Si vacancy near the interface of SiO2 on 4H-SiC(11-20), 5.3 Å into the 4H-SiC from interface 2, at a site bonded to 4 C
functional: HISS
remark: one site in one model; the defect moves or rebonds away from this site; the same calculation in HSE06 missed its lab check
transition level above valence band of 4H-SiC (+2/+1): 1.42 eV
transition level above valence band of 4H-SiC (+1/0): 2.29 eV
transition level above valence band of 4H-SiC (0/-1): 1.92 eV